{"compound": "MgBeSi₂P₄", "space_group": "I4̄, no. 82", "method": "derived from AMSET without the carriers' screening of phonons (r2SCAN's bands fitted to HSE06's, with spin-orbit coupling), and from the phonons' Boltzmann equation (r2SCAN)", "maximum p-type thermoelectric figure of merit at 900 K (κ_L scaled from 300 K)": 0.297}
{"compound": "Ba4TiO6", "space_group": "R-3c", "method": "derived from AMSET without the carriers' screening of phonons (r2SCAN's bands fitted to HSE06's, with spin-orbit coupling), and from the phonons' Boltzmann equation (r2SCAN)", "maximum p-type thermoelectric figure of merit at 900 K (κ_L scaled from 300 K)": 0.094}